Computed values

Q: What does r2SCAN on HSE06 geometries give for C on O's site in monoclinic HfO2 (P21/c) (charge +3, spin 1/2, on the O site with 3 Hf at a mean 2.08 Å, about C1 symmetry, nucleus: Hf with 7 O at 2.07 to 2.20 Å, 2.91 Å from the atom with the most spin) (remark: the isotropic part lacks core polarization)?
A: The isotropic component of the ¹⁷⁷Hf hyperfine tensor is 14.9 MHz and the b(¹⁷⁷Hf) in A∥ = a + 2b is 1.66 MHz.